compound & space group & theory & result \\
\hline
Sr₂CaGa₂ & #166 & r2SCAN meta-GGA & Ca quadrupolar coupling constant C_Q (absolute value) 0.083 MHz; highest Ca NQR frequency 0.018 MHz; Ga-site V_zz -4.56 ×10²¹ V/m²; asymmetry parameter of the electric field gradient at Ga 0.00; Ga quadrupolar coupling constant C_Q (absolute value) 18.8 MHz; highest Ga NQR frequency 9.42 MHz \\
AgCdInSe3 & Cm & r2SCAN+rVV10 & In quadrupolar coupling constant C_Q (absolute value) 119 MHz; highest In NQR frequency 19.7 MHz \\
NaZn₃(H₂AsO₄)(AsO₄)₂ & #15 & r2SCAN meta-GGA & H quadrupolar coupling constant C_Q (absolute value) 0.081 MHz; highest H NQR frequency 0.068 MHz \\
SrNi2Pt3 & P6/mmm & r2SCAN meta-GGA & Ni quadrupolar coupling constant C_Q (absolute value) 11.9 MHz; highest Ni NQR frequency 5.95 MHz \\
Hf₂Cr₃Si & #194 & r2SCAN meta-GGA & Cr quadrupolar coupling constant C_Q (absolute value) 17.0 MHz; highest Cr NQR frequency 9.14 MHz; Si-site V_zz -2.55 ×10²¹ V/m²; asymmetry parameter of the electric field gradient at Si 0.01 \\
double perovskite Ca₂MgIrO₆ & - & r2SCAN meta-GGA & Mg quadrupolar coupling constant C_Q (absolute value) 1.53 MHz; highest Mg NQR frequency 0.427 MHz \\
LaCuZn₂Al & #44 & r2SCAN meta-GGA & Cu quadrupolar coupling constant C_Q (absolute value) 3.29 MHz; highest Cu NQR frequency 1.65 MHz; Al-site V_zz -1.53 ×10²¹ V/m²; asymmetry parameter of the electric field gradient at Al 0.46; Al quadrupolar coupling constant C_Q (absolute value) 5.41 MHz; highest Al NQR frequency 1.57 MHz \\
Sr2Rh3PdBi4 & P-4m2 & r2SCAN+rVV10 & Pd quadrupolar coupling constant C_Q (absolute value) 59.1 MHz; highest Pd NQR frequency 17.7 MHz \\
GdYb₂VO₆ & #12 & r2SCAN+U & V quadrupolar coupling constant C_Q (absolute value) 11.5 MHz; highest V NQR frequency 2.46 MHz \\
Ta₂CrB₂ & #127 & r2SCAN meta-GGA & Cr quadrupolar coupling constant C_Q (absolute value) 2.77 MHz; highest Cr NQR frequency 1.38 MHz; B-site V_zz 0.14 ×10²¹ V/m²; asymmetry parameter of the electric field gradient at B 0.47; B quadrupolar coupling constant C_Q (absolute value) 0.137 MHz; highest B NQR frequency 0.071 MHz \\
CsVO₂(SO₄) & #57 & r2SCAN meta-GGA & V quadrupolar coupling constant C_Q (absolute value) 8.15 MHz; highest V NQR frequency 1.58 MHz; S-site V_zz -4.69 ×10²¹ V/m²; asymmetry parameter of the electric field gradient at S 0.96; S quadrupolar coupling constant C_Q (absolute value) 7.88 MHz; highest S NQR frequency 4.51 MHz \\
ScMgRhIn3 & Pmma & r2SCAN meta-GGA & Mg quadrupolar coupling constant C_Q (absolute value) 14.9 MHz; highest Mg NQR frequency 4.47 MHz; Rh-site V_zz -4.05 ×10²¹ V/m²; asymmetry parameter of the electric field gradient at Rh 0.88 \\
CrMnRu₄ & #38 & r2SCAN meta-GGA & Mn quadrupolar coupling constant C_Q (absolute value) 16.0 MHz; highest Mn NQR frequency 4.68 MHz \\
BaCa₂MgSe₄ & #63 & r2SCAN+rVV10 & Ca quadrupolar coupling constant C_Q (absolute value) 1.06 MHz; highest Ca NQR frequency 0.225 MHz; Mg-site V_zz -0.119 ×10²¹ V/m²; asymmetry parameter of the electric field gradient at Mg 0.99; Mg quadrupolar coupling constant C_Q (absolute value) 0.573 MHz; highest Mg NQR frequency 0.152 MHz \\
Ca2MgIr3Ga4 & P-4m2 & r2SCAN meta-GGA & Mg quadrupolar coupling constant C_Q (absolute value) 6.85 MHz; highest Mg NQR frequency 2.06 MHz \\
K₆NpO₆ & #148 & r2SCAN+U & O quadrupolar coupling constant C_Q (absolute value) 1.91 MHz; highest O NQR frequency 0.564 MHz \\
LaCuO₃ & #57 & r2SCAN meta-GGA & Cu quadrupolar coupling constant C_Q (absolute value) 51.5 MHz; highest Cu NQR frequency 25.8 MHz \\
AlHCl4 & C2/c & r2SCAN+rVV10 & H quadrupolar coupling constant C_Q (absolute value) 0.036 MHz; highest H NQR frequency 0.028 MHz \\
BiMgTaO₅ & #61 & r2SCAN meta-GGA & Mg quadrupolar coupling constant C_Q (absolute value) 6.94 MHz; highest Mg NQR frequency 2.02 MHz; Ta-site V_zz -11.5 ×10²¹ V/m²; asymmetry parameter of the electric field gradient at Ta 0.75; Ta quadrupolar coupling constant C_Q (absolute value) 883 MHz; highest Ta NQR frequency 178 MHz \\
LaNiAuAl₂ & #129 & r2SCAN meta-GGA & Ni quadrupolar coupling constant C_Q (absolute value) 7.24 MHz; highest Ni NQR frequency 3.62 MHz \\
CaPd₄Zn₂Ga & #166 & r2SCAN meta-GGA & Zn quadrupolar coupling constant C_Q (absolute value) 14.3 MHz; highest Zn NQR frequency 4.30 MHz; Ga-site V_zz -2.71 ×10²¹ V/m²; asymmetry parameter of the electric field gradient at Ga 0.00; Ga quadrupolar coupling constant C_Q (absolute value) 11.2 MHz; highest Ga NQR frequency 5.60 MHz \\
NaScB2O5 & P21/c & r2SCAN meta-GGA & Sc quadrupolar coupling constant C_Q (absolute value) 12.3 MHz; highest Sc NQR frequency 2.55 MHz \\
Ba₂Co₄Ge₃As & #38 & r2SCAN meta-GGA & As quadrupolar coupling constant C_Q (absolute value) 27.5 MHz; highest As NQR frequency 13.8 MHz \\
LuCrOS₂ & #12 & r2SCAN meta-GGA & O quadrupolar coupling constant C_Q (absolute value) 2.19 MHz; highest O NQR frequency 0.655 MHz \\
Na2NiMn2O6 & C2/m & r2SCAN+U & Ni quadrupolar coupling constant C_Q (absolute value) 8.97 MHz; highest Ni NQR frequency 4.55 MHz; Mn-site V_zz 1.40 ×10²¹ V/m²; asymmetry parameter of the electric field gradient at Mn 0.45; Mn quadrupolar coupling constant C_Q (absolute value) 11.2 MHz; highest Mn NQR frequency 3.23 MHz \\
ScZrS₃ & #11 & r2SCAN meta-GGA & Zr quadrupolar coupling constant C_Q (absolute value) 11.4 MHz; highest Zr NQR frequency 3.12 MHz \\
ZnInGa₂ & #123 & r2SCAN meta-GGA & In quadrupolar coupling constant C_Q (absolute value) 103 MHz; highest In NQR frequency 17.2 MHz; Ga-site V_zz 0.06 ×10²¹ V/m²; asymmetry parameter of the electric field gradient at Ga 0.00; Ga quadrupolar coupling constant C_Q (absolute value) 0.244 MHz; highest Ga NQR frequency 0.122 MHz \\
Ti2PdPtCu2Ga2 & P-4m2 & r2SCAN meta-GGA & Pd quadrupolar coupling constant C_Q (absolute value) 3.73 MHz; highest Pd NQR frequency 1.12 MHz; Ga-site V_zz -0.31 ×10²¹ V/m²; asymmetry parameter of the electric field gradient at Ga 0.80; Ga quadrupolar coupling constant C_Q (absolute value) 1.29 MHz; highest Ga NQR frequency 0.712 MHz \\
RbKCuCl4 & P21/m & r2SCAN+U+rVV10 & K quadrupolar coupling constant C_Q (absolute value) 1.63 MHz; highest K NQR frequency 0.862 MHz; Cu-site V_zz -24.0 ×10²¹ V/m²; asymmetry parameter of the electric field gradient at Cu 0.17; Cu quadrupolar coupling constant C_Q (absolute value) 128 MHz; highest Cu NQR frequency 64.1 MHz \\
BaPdNpTe₃ & #11 & r2SCAN+rVV10 & Pd quadrupolar coupling constant C_Q (absolute value) 134 MHz; highest Pd NQR frequency 35.6 MHz \\
Sc2Mg2CuAgAu2 & P-4m2 & r2SCAN meta-GGA & Mg quadrupolar coupling constant C_Q (absolute value) 0.237 MHz; highest Mg NQR frequency 0.070 MHz \\
CsNH₂SO₃ & #14 & r2SCAN meta-GGA & N quadrupolar coupling constant C_Q (absolute value) 4.26 MHz; highest N NQR frequency 3.63 MHz; S-site V_zz 2.34 ×10²¹ V/m²; asymmetry parameter of the electric field gradient at S 0.27; S quadrupolar coupling constant C_Q (absolute value) 3.92 MHz; highest S NQR frequency 1.99 MHz \\